Comparing methods with experiment: density

EuB2O4 (Pbcn). Calculations give 4.62 g/cm³ with r²SCAN and 4.5 g/cm³ with HSE06. Measurements give 4.61 g/cm³.

MgP4 (P21/c). Calculations give 2.56 g/cm³ with HSEsol, 2.46 g/cm³ with PBE, 2.51 g/cm³ with r2SCANh, 2.524 g/cm³ with HSE06 and 2.49 g/cm³ with r²SCAN. Measurements give 2.56 g/cm³ (CdP4 type, powder, directly measured density).

CsSmZnTe3 (Cmcm). Calculations give 5.34 g/cm³ with r²SCAN, 5.24 g/cm³ with PBE, 5.3 g/cm³ with HSE06, 5.88 g/cm³ with HSE06+D3 and 5.56 g/cm³ with r2SCAN+rVV10. In the lab it is 5.575 g/cm³ (orthorhombic, 153 K, calculated from X-ray cell).

CsTbCdSe3 (Cmcm). Calculations give 5.7 g/cm³ with r2SCAN+rVV10 and 5.51 g/cm³ with r²SCAN. Measurements give 5.682 g/cm³ (orthorhombic, 153 K, X-ray density).

Ba2NdNbO6 (Fm-3m). Calculations give 6.28 g/cm³ with r²SCAN. Experiment gives 6.534 g/cm³.

CaTiO3 (Pnma). Calculations give 4.203 g/cm³ with LDA. Measurements give 4.01 g/cm³ (perovskite, specific gravity), 3.98 g/cm³ (298 K), 4.1 g/cm³ (293 K) and 4 g/cm³ (perovskite, approximate).

Cu2S (P43212). Calculations give 5.83 g/cm³ with HSE06, 6.05 g/cm³ with r²SCAN, 6.14 g/cm³ with r2SCAN+rVV10, 5.49 g/cm³ with B3LYP and 6.248 g/cm³ with PBEsol. In the lab it is 5.93 g/cm³ (tetragonal, quenched high-pressure form, specific gravity).

BiSb (R-3m). Calculations give 7.92 g/cm³ with r2SCAN+D4, 8.27 g/cm³ with r2SCAN+rVV10 and 8 g/cm³ with r²SCAN. In the lab it is 8.392 g/cm³ (284.15 K, specific gravity of Bi-Sb alloy).

ungemachite (K3Na8Fe(NO3)2(SO4)6·6H2O). Calculations give 2.35 g/cm³ with r2SCAN+U+rVV10. In the lab it is 2.259 g/cm³ (ungemachite, calculated from X-ray cell) and 2.287 g/cm³ (ungemachite, measured specific gravity).

LiMnCrF6 (P321). Calculations give 3.69 g/cm³ with r2SCAN+U. Measurements give 3.64 g/cm³ (trigonal, pycnometry).

α-Zn3V2O8. Calculations give 4.96 g/cm³ with r2SCAN+D4, 4.91 g/cm³ with r²SCAN, 4.86 g/cm³ with HSE06, 4.91 g/cm³ with r2SCAN+U and 4.96 g/cm³ with r2SCAN+rVV10. Measurements give 5000 kg/m³, or 5 g/cm³.

PbTm2Se4 (Pnma). Calculations give 7.66 g/cm³ with r2SCAN+rVV10. In the lab it is 7.594 g/cm³ (orthorhombic, calculated from X-ray cell).